- In4GaP3As2 [R3m]: PET-MAD-S 1.6 (machine-learned potential) (remark: without LO-TO splitting) highest zone-center phonon frequency 335 cm⁻¹
- magnesium mercury zinc oxide Mg3HgZn2O6 [P3m1]: r²SCAN formation energy -1.99 eV per atom
- sodium aluminum bromide NaAlBr4 [Cmmm]: PBE+D3(BJ) formation energy -1.39 eV per atom
- Au-Ag-In-Sn compound AuAg9InSn [P4mm], -2% uniaxial strain along [001]: r²SCAN volume 18.1 Å³ per atom
- Eu5Ga2Al3Sn [P-6m2]: PBE+U volume 27.3 Å³ per atom
- ordered InP0.25As0.75 [Cmm2]: PET-OMAD-S+D3(BJ) (machine-learned potential) formation energy -0.13 eV per atom
- Sc4Ga3BN8 [Pm]: PET-OMAD-S (machine-learned potential) formation energy -1.10 eV per atom
- Ba-Sn compound Ba3Sn2 [P43212], -0.5% uniaxial strain along [001]: LDA volume 36.7 Å³ per atom